Simulation summary

When RbEuO2 in R-3m, rhombohedral is calculated with r2SCAN meta-GGA, the electron effective mass is 8.90 electron masses.

We ran r2SCAN+rVV10 on C2H3N5O2 in P2_12_12_1, orthorhombic and found that its electron effective mass is 11.00 electron masses.

When Sr2Hf3S8 in C2/m, monoclinic is calculated with r2SCAN+rVV10, the electron effective mass is 0.80 electron masses.

When C11H8FNO in P-1, triclinic is calculated with r2SCAN+rVV10, the electron effective mass is 17.00 electron masses.

When Cd(BF4)2 in C2/c, monoclinic is calculated with r2SCAN meta-GGA, the electron effective mass is 0.85 electron masses.

We ran r2SCAN meta-GGA on Rb6Si10O23 in Amm2, orthorhombic and found that its electron effective mass is 0.48 electron masses.

We ran r2SCAN meta-GGA on NaGd2RuO6 in P2_1/c, monoclinic and found that its electron effective mass is 5.10 electron masses.

We ran r2SCAN meta-GGA on NaPu(SO4)2 in I-4, tetragonal and found that its electron effective mass is 38.00 electron masses.

When C11H17F3N2O2 in P-1, triclinic is calculated with r2SCAN+rVV10, the electron effective mass is 3.00 electron masses.

We ran r2SCAN+rVV10 on K2Au2P2Se6 in C2/m and found that its electron effective mass is 0.35 electron masses.

When BaCaRu2O8 in R-3 is calculated with r2SCAN meta-GGA, the electron effective mass is 6.60 electron masses.

When C20H22MnN12O4 in P-1, triclinic is calculated with r2SCAN+rVV10, the electron effective mass is 2.90 electron masses.

When Tl3MoF6 in R-3m is calculated with r2SCAN+U, the electron effective mass is 0.43 electron masses.

We ran r2SCAN+U on Ti2VO2(PO4)2 in P2_1/c, monoclinic and found that its electron effective mass is 7.80 electron masses.

We ran r2SCAN+rVV10 on Ca3SbAs in Pmmn, orthorhombic and found that its electron effective mass is 0.50 electron masses.

When Mg3CrN3 in P6_3/mmc, hexagonal is calculated with r2SCAN meta-GGA, the electron effective mass is 1.80 electron masses.

When Ba2Mn(PO4)2 in P2_1/c, monoclinic is calculated with r2SCAN+U, the electron effective mass is 0.52 electron masses.

When Ba(O2)5 in P4/mmm, tetragonal is calculated with r2SCAN+rVV10, the electron effective mass is 6.20 electron masses.

When K6Cu2O5 in C2/m is calculated with r2SCAN meta-GGA, the electron effective mass is 26.00 electron masses.

We ran r2SCAN+rVV10 on RbLi2SeCl in I4mm, tetragonal and found that its electron effective mass is 0.42 electron masses.

We ran r2SCAN+rVV10 on I2BrCl in Cmc2_1, orthorhombic and found that its electron effective mass is 1.20 electron masses.

When Li2CoSi2O6 in Fdd2, orthorhombic is calculated with r2SCAN+U, the electron effective mass is 22.00 electron masses.

When Na3V5O14 in P31m is calculated with r2SCAN meta-GGA, the electron effective mass is 2.10 electron masses.

When NaSbP2S6 in P2_1, monoclinic is calculated with r2SCAN meta-GGA, the electron effective mass is 3.50 electron masses.

We ran r2SCAN+rVV10 on SnP2S6 in R3, rhombohedral and found that its electron effective mass is 0.52 electron masses.

We ran r2SCAN+rVV10 on GaTeI in Pmn2_1, orthorhombic and found that its electron effective mass is 0.36 electron masses.

When Ba2Al6O11 in Pnnm, orthorhombic is calculated with r2SCAN meta-GGA, the electron effective mass is 0.43 electron masses.

We ran r2SCAN meta-GGA on K2HgCl2F2 in Pbam and found that its electron effective mass is 0.61 electron masses.

When LiTl3Cl6 in P2_1/c, monoclinic is calculated with r2SCAN+rVV10, the electron effective mass is 1.00 electron masses.

When Cs2NaCoO4 in P2_1/m, monoclinic is calculated with r2SCAN+U, the electron effective mass is 10.00 electron masses.

When Cs3La2DySe6 in C2/m, monoclinic is calculated with r2SCAN+rVV10, the electron effective mass is 0.54 electron masses.

When Lu2PoS2 in Immm, orthorhombic is calculated with r2SCAN+rVV10, the electron effective mass is 0.58 electron masses.